First-principles data

r²SCAN+rVV10 gives cubic KBr(110)/cubic ZnSe(110) a work of separation of 0.238 J/m², a shortest distance across of 2.51 Å and an interface dipole of -0.958 eV.
r²SCAN+rVV10 predicts that cubic ScSe(100)/cubic K2S(111) (remark: this method failed a lab check: work of separation) has a work of separation of 0.228 J/m².
r²SCAN+rVV10 predicts that Al2MgTe4 (#227) has a bulk modulus of 52 GPa.
HSE06 predicts that InK4Br4Cl (#87) has a calculated band gap of 3.86 eV.